First-principles data

1. β-Si3N4, (V_N–Mg_Si) defect complex, N site with 3 Si ligands, mean bond length 1.73 Å, net spin moment 0 μB when the charge is +1 and 1 μB when it is 0: DD-r²SCAN (remark: one charge is never the lowest (negative U); such barriers missed their lab check, and real ones can be far lower) activation barrier for capture of an electron at charge +1, Marcus model 0.99 eV, Marcus hole-capture barrier, q = 0 0.00 eV
2. c-Si, point defect Pd_Si, M_tot = 0 μ_B at q = 0, M_tot = 1 μ_B at q = -1: HSE (remark: the spin is unsure; the carrier changes its orbital on the way; such barriers missed their lab check, and real ones can be far lower) activation barrier for capture of an electron at charge 0, Marcus model 0.02 eV